DFT-LDA predicts that the (11-20) surface of NiPt2Ti3Ge3 (space group P3m1) (4.1 Å thick film) has an ionisation energy of 4.28 eV. GGA-PBEsol predicts that a sheet of Mo4S5Se2Te (remark: doubtful) has an ionisation energy of 5.34 eV. GGA-PBEsol gives the (10-10) surface of KN3 (space group R-3m) (10.7 Å film) an ionisation energy of 3.83 eV. r²SCAN gives the (11-20) surface of In5N2PAs2 (space group R3m) (7.9 Å thick film) an ionisation energy of 5.28 eV. r²SCAN predicts that the (010) surface of Cs2Cd2SnTe4 (space group C2/m) (7.0 Å film) has an ionisation energy of 3.15 eV. r²SCAN+D3(BJ) gives Te replacing Se in a sheet of hafnium diselenide (1 out of 32) an ionisation energy of 5.84 eV. r²SCAN predicts that the (111) surface of vacancy-ordered double perovskite K2TiCl6 (space group Fm-3m) (11.2 Å film) has an ionisation energy of 7.11 eV. DFT-LDA gives the (100) surface of ordered Ga0.2Al0.8As (space group I-4m2) (6.0 Å thick film) an ionisation energy of 5.37 eV.